First-principles data

GeSb2Se4, 2D sheet, two layers, turned 180°, Se over Ge by r2SCAN+rVV10 (remark: doubtful: the k-mesh, or the interpolation on it, may be too coarse) → vacuum work function 5.7 eV
CoSe, sheet, two layers, turned 180°, Se over Co by EV93 → vacuum work function 4.0 eV